Simulation summary

1. ordered Hf0.5Zr0.5Se2 (11-20) [R-3m], 9.9 Å thick film: PBE (remark: doubtful: it includes the strain energy of another functional's geometry) surface energy σ -0.3 J/m^2